Simulation summary

Compound, System, Functional, Remark, Result
adsorbate-free amorphous Al2O3, "etch step *AlCl + HCl(g) → *AlCl-Cl + H (on 1 Cl) (HCl splitting its H-Cl bond; once the site has reacted with 1 HCl), site Al initially bonded to O (1.71 Å), O (1.79 Å), O (1.82 Å) and Cl (2.11 Å), 1.11 nm² cell", rev-vdW-DF2//r2SCAN+rVV10, not checked against measurements; one patch of a glass that a learned potential made; other bonds change too, "energy of the same dissociation from the separated reactants to its lowest product found, which may be bonded otherwise than in the equation -0.87 eV"
bare monoclinic HfO2(001), "etch step *HfCl + HCl(g) → *HfCl-Cl + H (on 1 O), where Cl is shared with Hf (HCl splitting its H-Cl bond; once the site has reacted with 1 HCl), 1.06 nm² cell", RPBE//r2SCAN+rVV10, "not checked against measurements; other bonds change too; the surface is metastable, as it has a lower form", reaction energy of the same dissociation from separated reactants to the lowest-energy product found (bonding may differ from the equation) -0.32 eV